First-principles data

According to RPBE, C substituting for Si at the coincidence interface of C54 TiSi2(001) with N-terminated wurtzite AlN(000-1) (one solute atom per 0.79 nm², matched at 4:9 surface cells, rotated by 0.1°, AlN strained by 2.5% and 1.9%, with a the shortest axis and c the longest) (remark: not checked against measurements; an idealized interface, with no sites tried inside the AlN; a lower, rearranged form isn't counted; the solute relaxes over 1 Å off that site) has a segregation energy from its most stable form, off the lattice sites beside an empty Si site, in bulk TiSi2 (negative if bound) (most stable site) of -1.91 eV.